Calculated properties

Q: What does HSE give for Pu2O3 (P-3m1) (remark: doubtful)?
A: The computed band gap is 0.00 eV.